O_i defect in amorphous Ga-Zn oxide, cation ratio Ga:Zn = 1:2, where the defect of charge 0 is a peroxide species, first O coordinated to Ga at 1.89 Å and Zn at 1.98 Å, second to Zn at 1.96 and 1.98 Å, EF at the bottom of the conduction band, with respect to 1/2 O2 / DD-PBE0 (remark: a learned potential made the glass; not checked against measurements, and a related check on crystals missed; one site in one model; includes a lasting rearrangement of the glass) / E_form, charge state -2 -3.30 eV
amorphous gallium-zinc oxide (2:1 Ga:Zn), O atom (bonded to 2 Ga and 1 Zn; 3.47 Å from the defect) at interstitial H (charge -1; as a hydroxyl; nearest metals Ga at 2.5 Å, Zn at 2.5 Å, Ga at 2.5 Å, Ga at 2.7 Å and Ga at 2.8 Å) / r2SCAN (remark: not checked against measurements; a learned potential made the glass; metals trap two of the electrons; without the cell's charged background, about 0.2 eV higher per unit of positive charge; with the core hole its sign may differ) / initial-state contribution to the O 1s binding energy shift from the average over O atoms in the defect-free film -0.20 eV / defect-induced initial-state shift in the O 1s binding energy of the same atom -0.35 eV
α-cristobalite SiO2(101) with 4.9 single silanols per nm², band of the bend of OH bonded to Si (the higher in wavenumber of 2 such; one mode per cell) at the reacting site before the step Zn-O-H* + Hf(NMe2)4 → Zn-O-Hf(NMe2)3* + HNMe2 (earlier: ZnMe2 binds at O-H and loses Me as CH4, then H2O replaces the grafted group's Me with OH, releasing CH4), 1.6 nm² cell / r2SCAN+rVV10 (remark: not checked against measurements) / infrared intensity per cell for polarization perpendicular to the surface 16 km/mol
slab model of the orthorhombic Pca21 ZrO2 (101) surface (free-standing, 8 cation layers), polarization along c, per 37 Å² cell: 4 H2O on each side, 1 H⁺ removed from the positive side and added to the negative side / PBEsol on r2SCAN+rVV10 geometries (remark: not checked against measurements; the bare film is only metastable) / total adsorption energy E_ads of H2O per cell, referenced to the clean film (negative = exothermic) -11.005 eV
RhCl(PF3)2(a) → RhCl(PF3)(a) + PF3(a) on Rh(111) precovered with 7.6 × 10¹⁴ CO/cm², simulation cell of 1.57 nm² in the surface plane / RPBE//rev-vdW-DF2 (remark: the barrier may be too high, as the path starts above the reactants' lowest state; an earlier saddle may be higher) / Ea from the adsorbed reactant 0.75 eV / ETS − E(gas-phase reactant) 0.85 eV / transition-state energy relative to that on the clean surface, both referenced to the gas phase 2.25 eV
adsorbate-free Ir (111) facet, O atom (bonded to 3 Ir of the surface) of the adsorbed product of the step OH* → O* + H* (earlier: OH is adsorbed alone), areal coverage of 0.98 per square nanometer / PBEsol ΔSCF on r2SCAN+rVV10 geometries (remark: not checked against measurements; the product may have lower forms) / EB(O 1s) + Φ(adsorbate-free surface) − EB(O 1s of O bonded to 2 H in gas-phase H2O) -3.77 eV
amorphous indium-zinc oxide (2:1 In:Zn), O atom (bonded to 3 In and 1 Zn; 3.20 Å from the defect) at an O vacancy with one H 4.4 Å away (charge -1; as H on metal; the missing O was bonded to 2 In and 2 Zn; the metals nearest to the vacant site are In at 1.8 Å, In at 2.0 Å, Zn at 2.2 Å, Zn at 3.2 Å and In at 3.5 Å) / r2SCAN (remark: not checked against measurements; a learned potential made the glass; the structure isn't a minimum in HSE06; it may ionize in a larger cell; metals trap two of the electrons, and in HSE06 such forms are almost never as stable as charge +1; without the cell's charged background, about 0.2 eV higher per unit of positive charge; with the core hole its sign may differ) / initial-state contribution to the O 1s binding energy shift from the average over O atoms in the defect-free film -0.27 eV / defect-induced initial-state shift in the O 1s binding energy of the same atom -0.34 eV
Sb substituted for Si at the coincidence interface of tetragonal MoSi2(110) and the TiN(001) surface, interfacial solute density of one atom per 1.06 nm², 6:12 surface cells in coincidence at 1.7°, TiN side strained by 2.7% and -3.8% / RPBE (remark: the same calculation in r2SCAN missed its lab check; an idealized interface, with no sites tried inside the TiN) / Rice-Wang change in work of separation per solute atom, solute on the MoSi2 fracture surface (negative if embrittling) -1.51 eV
bare In0.5Ga0.5As(110), surface Ga atom (bonded to 3 As, and to O of the adsorbate; 0.6 Å below the adsorbate-free surface's top heavy atom) beside intact adsorbed H2O2, coverage 0.69 per nm² / HSE06 ΔSCF on r2SCAN+rVV10 geometries (remark: its lab check passed, but had no case like this; the alloy is an ordered stand-in; its calibration, in a metal, may not carry over; at best metastable, as a reacted form is lower) / EB(Ga 2p3/2) (adsorbate-free surface E_vac = 0, calibrated to one experimental line) 1121.98 eV
the aqueous conversion of [GeCl(OH)(H2O)2] (seesaw, singlet) to [GeCl(OH)] (bent, singlet), balanced by liquid water / ωB97M-V/SMD//B3LYP-D4 with no outer waters (remark: not checked against measurements) / standard Gibbs free energy change at 25 °C 1.2 kJ/mol
Ta2Si in I4/mcm, #140, freestanding 1.17 nm (101) film, slab of 18 atomic planes cleaved to leave Ta 0.34 Å above the underlying Si plane on each face, conduction along [1-1-1] at 300 K / RPBE on rescaled r2SCAN geometries (remark: not checked against measurements) / ballistic conductance per unit width for a Fermi level shift of -0.2 eV 4.63 G₀/nm / ballistic conductance per unit width for a Fermi level shift of -0.1 eV 4.41 G₀/nm / ballistic conductance per unit width for a Fermi level shift of +0.1 eV 4.20 G₀/nm / ballistic conductance per unit width for a Fermi level shift of +0.2 eV 4.54 G₀/nm
AuAl2 in Fm-3m, free-standing 2.9 nm thick (100) film, 19 atomic layers, both faces Al-terminated, 300 K, current along [011] / r2SCAN (remark: not checked against measurements) / ballistic conductance per unit width for a Fermi level shift of -0.2 eV 26.9 G₀/nm / ballistic conductance per unit width for a Fermi level shift of -0.1 eV 26.7 G₀/nm / ballistic conductance per unit width for a Fermi level shift of +0.1 eV 26.8 G₀/nm / ballistic conductance per unit width for a Fermi level shift of +0.2 eV 23.7 G₀/nm